Computed values

initially bare wurtzite ZnO(10-10), after adsorbing 3.0 HBr per nm², 1.34 nm² cell by r2SCAN+rVV10 (remark: from a provisional projection) → mean ICOHP for Br-Zn pairs where the added Br binds to 2 Zn -1.53 eV, average Br–Zn ICOBI of added Br atoms coordinated to 2 Zn 0.27
restructured amorphous InGaZnO$_{4}$ bearing OH groups, of which 6.9 per nm² have been replaced with bromine, cell area 1.16 nm² by r2SCAN+rVV10 (remark: a rebuilt layer, which a real surface needn't reach; from a provisional projection; one patch of a glass that a learned potential made) → mean Br-Zn ICOHP (added Br bonded to 1 Ga and 1 Zn) -1.45 eV, mean Br-Zn bond order ICOBI (added Br bonded to 1 Ga and 1 Zn) 0.25, mean Br-Ga ICOHP (added Br bonded to 1 Ga and 1 Zn) -4.69 eV, mean Br-Ga bond order ICOBI (added Br bonded to 1 Ga and 1 Zn) 0.65